Simulation summary

Calculations on the gas-phase reaction TaI4 → TaI3 + I with a collision-limit estimate on ωB97M(2)//PBE0-D3(BJ) (remark: not checked against measurements) yield a log10 of an upper bound on the high-pressure rate constant in s⁻¹ (200 °C) of -16.5, a log10 of an upper bound on the high-pressure rate constant in s⁻¹ (300 °C) of -10.5 and a log10 of an upper bound on the high-pressure rate constant in s⁻¹ (400 °C) of -6.4.